First-principles data

| Compound | Symmetry | Functional | Remark | Result |
|---|---|---|---|---|
| La2AuSn8 | P4/mmm, no. 123 | r²SCAN | - | Vzz(La) 3.97 ×10²¹ V/m²; lanthanum electric field gradient (EFG) asymmetry parameter 0.00; unsigned quadrupole coupling constant (QCC) of La 19.8 MHz; highest-frequency La NQR line 4.23 MHz |
| Rb3AgNp2S6 | C2/m, no. 12 | HSE | - | theoretical direct band gap 2.11 eV |
| MnHfF6 | C2/m, no. 12 | r2SCAN+U+rVV10 | - | total magnetic moment per atom 0.6 μ_B/atom |
| C12H15NO4 | P-1, no. 2 | r2SCAN+rVV10 | - | linear pressure coefficient of Eg -114 meV/GPa; theoretical dE_g/d ln V 1.22 eV; theoretical change in the smallest direct energy gap per unit volumetric strain 1.18 eV; inverse volume compressibility 10.7 GPa |
| YRu4P12 | Im-3, no. 204 | r²SCAN | - | phosphorus electric field gradient (EFG) asymmetry parameter 0.60 |
| Au7Ga | Fm-3m, no. 225 | r²SCAN | - | Fermi-level density of states 0.31 per eV per atom |
| Mn2Si(P2O7)2 | C2/c, no. 15 | r2SCAN+U | - | incompressibility 60 GPa |
| CaGa2I8 | C2/m, no. 12 | r2SCAN+rVV10 | - | first-neighbor distance r(Ga–I) 2.52 Å; first-neighbor distance r(Ca–I) 3.11 Å |
| ScAgAuZn | F-43m | r²SCAN | metallic, and in good metals electrons carry most of the heat | ratio of bulk to shear moduli (K/G) 4.68; P-wave velocity VP 3.79 km/s; transverse speed of sound 1.54 km/s; average sound velocity 1.75 km/s; Debye temperature θD 201 K; minimum lattice thermal conductivity 0.57 W/(m·K) |
| SrTiGe2O7 | C2, no. 5 | r²SCAN | - | single-crystal elastic constant C46 11.3 GPa |
| CsGdW2O8 | P-3m1, no. 164 | r²SCAN | - | local magnetic moment on Gd 6.86 μB |
| HoPtGe2 | Immm, no. 71 | r²SCAN | - | Fermi-level density of states 0.26 per eV per atom |
| CsCa(N3)3·H2O | P-1, no. 2 | r²SCAN | - | average Bader charge of Cs 0.90 e; average Bader charge of Ca 1.65 e; average Bader charge of O -1.26 e; average Bader charge of N -0.28 e; average Bader charge of H 0.62 e |
| CaRu2As2 | I4/mmm, no. 139 | r²SCAN | - | incompressibility 104 GPa |
| FrHoCdSe3 | Cmcm, no. 63 | HSE | 4f levels left out | theoretical band-gap energy 3.0 eV |
| ScIr3B2 | P6/mmm, no. 191 | r²SCAN | - | first-neighbor distance r(Ir–B) 2.16 Å; nearest-neighbour Sc–Sc distance 2.90 Å |